Cs2H4Mg [I4/mmm, tetragonal] was studied in hybrid DFT (HSE06), where its calculated band gap equals 4.0 eV. HT-clinoenstatite magnesium metasilicate was studied in hybrid DFT (HSE06), where its calculated band gap equals 6.6 eV. Experiment gives MgSiO3 (enstatite, Pbca) a band gap of 8.8 eV (300 K, normal-incidence specular reflectance). Cl5FeS2 [P1, triclinic] was studied in hybrid DFT (HSE06), where its calculated band gap equals 3.0 eV. Within DFT (r2SCAN), CuSi2Zr2 [C2/m, monoclinic] is found to have a calculated band gap of 0.0 eV. Within GW (G0W0 from HSE06), CaWO4 (calcium wolframate) [P2/c, monoclinic] is found to have a calculated band gap of 6.0 eV. Within hybrid DFT (HSE06), Cu2MgSnTe4 [I-42m, tetragonal] is found to have a calculated band gap of 0.9 eV. P4Sr3Zn2 [C2/m, monoclinic] was studied in LAK, where its calculated band gap equals 0.2 eV. C4F6O4Ru [P-1, triclinic] was studied in hybrid DFT (HSE06), where its calculated band gap equals 2.1 eV. Ag2GaAlS4 [I-4] was studied in hybrid DFT (HSE06), where its calculated band gap equals 2.7 eV. Sc2InN [P63/mmc] was studied in hybrid DFT (HSE06), where its calculated band gap equals 0.0 eV. Within hybrid DFT (HSE06), HgTe4Zn3 [Pmn2_1, orthorhombic] is found to have a calculated band gap of 1.6 eV. chalcopyrite cadmium silicon diarsenide was studied in HSE06+D3, where its calculated band gap equals 1.7 eV. When it is measured, the band gap is 1.55 eV (chalcopyrite, 298 K, direct).